DFT results

compound & space group & case & functional & remark & calculated band gap E$_g$ [eV] & measured \\
\hline
ScAlSb2 & R3m & (11-20) surface, 6.7 Å film & SCAN & doubtful: the cell's symmetry or starting geometry may have kept it from a lower structure & 0.47 & - \\
Ni$_2$AsI & No. 187 & - & DFT (LDA) & - & 0.00 & - \\
Zn$_2$SSe(11-20) surface & No. 156 & thickness t = 7.9 Å & PBEsol+D3(BJ) & - & 2.22 & - \\
scandium yttrium aluminum nitride ScYAlN$_3$ & No. 9 & - & hybrid DFT (HSE06) & - & 3.41 & - \\
zinc-blende GaP & F-43m & (110) surface, 9.6 Å film & revPBE & - & 1.04 & bulk GaP (zincblende, F-43m): band gap 2.25 eV (indirect) \\
zirconium tantalum carbide Zr$_3$TaC$_4$ & No. 221 & - & RPBE & - & 0.00 & - \\
zirconium titanium platinum silicide ZrTiPt$_2$Si$_2$ & No. 31 & (100) facet, thickness t = 7.7 Å & vdW-DF-C09 & - & 0.00 & - \\
rubidium potassium tin oxide RbKSn$_2$O$_3$ & No. 166 & - & PBE0@PBE & - & 2.28 & - \\
zinc-blende InP & - & - & GW (G0W0 from PBE) & - & 0.88 & band gap 1.34 eV (zincblende, 300 K, direct) \\
B$_2$NP(11-20) surface & No. 160 & thickness t = 8.7 Å & DFT (r2SCAN) & - & 0.56 & - \\
GeSi$_3$(11-20) surface & No. 156 & H-capped slab of thickness 3.9 Å & hybrid DFT (HSE06) & - & 3.73 & - \\
InSb3S3Te3 & - & sheet & GLLB-SC & - & 1.24 & - \\
MgZnPI(11-20) surface & No. 156 & thickness t = 4.3 Å & hybrid DFT (HSE06) & - & 3.11 & - \\
Sr2ZrHfO6 & I4/m & - & mBJ & - & 5.09 & - \\
zinc-blende CdTe & - & - & HSE06@PBE & - & 1.56 & band gap 1.56 eV (0 K) \\
β-Si$_3$N$_4$(0001) surface & No. 176 & thickness t = 7.3 Å & PBE0@PBE & - & 4.08 & bulk Si3N4 (amorphous): band gap 5.0 eV (298 K) \\